First-principles data

When a C atom (bonded to 3 H and C; 4.0 Å above the adsorbate-free surface's top heavy atom) of intact adsorbed Si(OEt)4 on clean RuAl(110) (at a coverage of 1.00/nm²) is calculated with RPBE ΔSCF on r2SCAN+rVV10 geometries (remark: not checked against measurements; at best metastable, as a reacted form is lower; the hole is probably overscreened in this small cell; a charge-transfer final state, so the main line may lie higher), the core-level C 1s binding-energy shift (relative to C bonded to 3 H and C in gaseous Si(OEt)4, after adding the adsorbate-free surface's work function) is -0.72 eV. When the reaction O-H* + WF6 → O-WF5* + HF (first ligand exchange) on hydroxylated monoclinic-phase HfO2 (-111), OH site density 2.3 per nm² terminal plus 2.3 per nm² bridging (periodic surface cell, 1.31 nm²) is calculated with RPBE//r2SCAN+rVV10 (remark: r2SCAN+rVV10 missed its lab check on barriers; other bonds change too; the saddle covers only part of the step), the activation energy from the adsorbed state is 0.38 eV, the transition state energy with respect to the isolated reactants is 0.19 eV and the Ea,rev (from adsorbed products) is 0.34 eV. We ran rev-vdW-DF2//r2SCAN+rVV10 on an inhibitor layer of (dimethylamino)trimethylsilane (bound by SiMe3(NMe2) + H* → SiC3H9* + C2H7N) on dimerized (100) face of Si0.5Ge0.5 (2×1 reconstruction, every dimer atom singly H-terminated) (simulation cell cross-section 1.22 nm²) (remark: r2SCAN+rVV10 missed its lab check on layers' densities and losses; this layer may not form) and found that its differential adsorption reaction energy per molecule, 0 → 0.8 molecules/nm² (negative = exothermic) is -0.14 eV, its differential adsorption reaction energy per molecule, 0.8 → 1.6 molecules/nm² (negative = exothermic) is -0.15 eV, its differential adsorption reaction energy per molecule, 1.6 → 2.4 molecules/nm² (negative = exothermic) is 0.32 eV and its differential adsorption reaction energy per molecule, 2.4 → 3.3 molecules/nm² (negative = exothermic) is 0.49 eV. We ran HISS on an interstitial O2 molecule in amorphous In-Zn oxide (In:Zn = 1:5) (at a site beside a void where it rests at charge 0 as a triplet O2 molecule, with O bonded to Zn at 2.27 Å, and O bonded to Zn at 2.34 Å, Zn at 2.50 Å) (remark: a learned potential made the glass; not checked against measurements, and a related check on crystals missed; one site in one model) and found that its effective correlation energy U is 1.12 eV.